Simulation summary

Q: What does PBEsol give for K5NaO2Po in P4/mmm (remark: doubtful)?
A: The static dielectric constant is 7.9.

Q: What does HSE12 give for Mo2SiGe in Cmmm?
A: The density of states within about 0.2 eV of the Fermi level is 0.603 states/eV per atom and the mean Fermi velocity is 7.011 10⁵ m/s.

Task: estimate the HSE12s result for cubic Co2RuSn in Fm-3m.
Answer: volume 14.9 Å³/atom

Task: estimate the r²SCAN result for Pb2HgSnS4 in Pmm2.
Answer: density 7.245 g/cm³, mean distance to the nearest neighbour 2.834 Å, lattice constant a 4.092 Å, lattice constant b 5.877 Å, lattice constant c 8.215 Å and mean distance from the Hg site to its 6 nearest neighbours 2.848 Å

Q: What does HISS give for tetragonal Hf2MoPd in P4/mmm?
A: The lowest optical phonon at the zone centre (negative if imaginary) is 56.80 cm⁻¹.

Q: What does SevenNet-l3i5 (machine-learned potential) give for In4AlN5 in Imm2 (-1.2% uniaxial strain along [010]) (remark: without LO-TO splitting)?
A: The highest zone-center phonon frequency is 658 cm-1.

Task: estimate the PET-OMat-S (machine-learned potential) result for HfTa2WO10 in P4mm.
Answer: lowest optical phonon at the zone centre (negative if imaginary) 47.11 cm⁻¹

Task: estimate the r2SCAN+D3(BJ)-ATM result for Cd2Si2P3Bi in C2.
Answer: mean electron effective mass 0.17 m_e

Q: What does LDA give for monoclinic Pb3SSe2 in C2/c?
A: The formation energy is -0.54 eV/atom.

Task: estimate the PET-OMAD-S (machine-learned potential) result for CsKS in P42/mmc.
Answer: shear modulus (Hill average) 2.47 GPa, Young's modulus (Hill average) 7.07 GPa, elastic constant C11 23.58 GPa, elastic constant C12 16.02 GPa, elastic constant C13 11.30 GPa and elastic constant C33 28.11 GPa

Task: estimate the r²SCAN result for cubic ordered KMg0.5Zn0.5F3 in Fm-3m.
Answer: highest zone-centre vibration of the computed cell 526.0 cm⁻¹ and energy of mixing from KZnF3 and KMgF3 in the Pm-3m structure 1.213 meV/atom

Task: estimate the r²SCAN result for Ti3Mn2Pd in P4/mmm.
Answer: formation energy -0.34 eV/atom

Task: estimate the mBEEF result for tetragonal Ta3Mo5 in P4/mmm.
Answer: density of states within about 0.2 eV of the Fermi level 0.446 states/eV per atom

Task: estimate the HSE06 result for AlB2-type CrB2 in P6/mmm.
Answer: net magnetic moment 0.78 μB/atom

Q: What does r²SCAN give for rhombohedral ordered Sr1.5Ca0.5NCl in R-3m?
A: The static dielectric constant is 19.4.

Task: estimate the PET-OMat-S (machine-learned potential) result for tetragonal TiRh2Ge2 in I4/mmm (under biaxial strain of +3% in the (001) plane, other dimensions fixed).
Answer: lowest optical phonon at the zone centre (negative if imaginary) -41.12 cm⁻¹

Q: What does HSE06 give for hexagonal KInO2 in P6_3/mmc?
A: The calculated band gap is 3.72 eV.

Task: estimate the r²SCAN result for monoclinic YAgSn2S4 in P2/m.
Answer: lattice constant a 6.851 Å, lattice constant b 4.019 Å, lattice constant c 7.114 Å, density 5.047 g/cm³, mean distance to the nearest neighbour 2.803 Å and β of the conventional cell 109.2 °

Q: What does PBEsol give for BeAu2SiTe4 in I-4 (on the lattice of BeAg2SiTe4) (remark: doubtful: the gap is so narrow that the bands may be crossed or inverted)?
A: The calculated band gap is 0.12 eV.

Q: What does r²SCAN give for cubic ScAu2Zn in Fm-3m?
A: The density of states within about 0.2 eV of the Fermi level is 0.461 states/eV per atom, the mean Fermi velocity is 7.773 10⁵ m/s, the Drude plasma energy (mean over directions) is 6.721 eV and the resistivity times mean free path, ρλ (mean over directions) is 9.239 10⁻¹⁶ Ω m².

Task: estimate the AM05 result for Mg2YPd2 in I4/mmm.
Answer: volume 19.8 Å³/atom

Q: What does r²SCAN give for rhombohedral Ba4N2HBr in R-3m (biaxial ε∥ = +0.75%, (0001) plane)?
A: The strain normal to the (0001) plane is -0.542 %.

Task: estimate the PBEsol result for B19 TiPd (biaxial ε∥ = -1.2%, (100) plane) (remark: without LO-TO splitting).
Answer: highest zone-center phonon frequency 250 cm-1

Task: estimate the r²SCAN result for K2PbSe2O8 in R-3m (-2.4% biaxial strain in the (11-20) plane, other dimensions held).
Answer: energy relative to the unstrained cell 6.508 meV/atom and mean in-plane stress, positive in tension -3.077 GPa